First-principles data

According to r²SCAN, V3W2Al (P4/mmm) has a DOS within ~0.4 eV of EF of 0.774 states/eV per atom.
According to optB88-vdW, Hf5ZrRu6 (Cmmm) has a DOS within ~0.4 eV of EF of 0.307 states/eV per atom.
According to HSE06, In substituting for Ge in BaNiGe (Pnma) (1 in 8) has a DOS within ~0.4 eV of EF of 0.425 states/eV per atom.
According to PBEsol, Ga substituting for B in AlB2 (P6/mmm) (1 in 48) has a DOS within ~0.4 eV of EF of 0.127 states/eV per atom.
According to MS-PBEl, In3PSb2 (P-3m1) has a DOS within ~0.4 eV of EF of 0.476 states/eV per atom.
According to r²SCAN, BaSrIrBiO6 (P1) has a DOS within ~0.4 eV of EF of 0.320 states/eV per atom, a spin polarisation in the vicinity of the Fermi level of -83.74 %, a Voigt–Reuss–Hill shear modulus of 32.21 GPa, a Young's modulus (Voigt–Reuss–Hill average) of 89.50 GPa, an ω_max(Γ) of the simulation cell of 668.3 1/cm and a maximum local spin moment of 0.961 μ_B.
According to PBEsol, a neutral B-on-Mn antisite in MoMn2B4 (Immm) (35-atom cell) has a DOS within ~0.4 eV of EF of 0.431 states/eV per atom, a spin polarisation in the vicinity of the Fermi level of -19.70 %, a total spin magnetic moment of the cell of 12.41 μ_B and a maximum local spin moment of 1.679 μ_B.
At the N12 level, Ba2ScN4 (I4/mmm) shows a DOS within ~0.4 eV of EF of 1.060 states/eV per atom.
At the r²SCAN level, As substituting for Si (As_Si) in monoclinic Pt3Si (1 in every 8 substituted) shows a DOS within ~0.4 eV of EF of 0.317 states/eV per atom.
According to PBEsol, Mo substituting for vanadium (Mo_V) in A15 V3Sn (dopant: Mo, 16.7%) has a DOS within ~0.4 eV of EF of 1.182 states/eV per atom.
According to TM, In substituting for Ga (In_Ga) in Ti2Ru3Ga (P-3m1) (1 in every 6 substituted) has a DOS within ~0.4 eV of EF of 0.586 states/eV per atom.
At the r²SCAN+SOC level, CaPd12Sn3 (P4/mmm) shows a DOS within ~0.4 eV of EF of 0.492 states/eV per atom.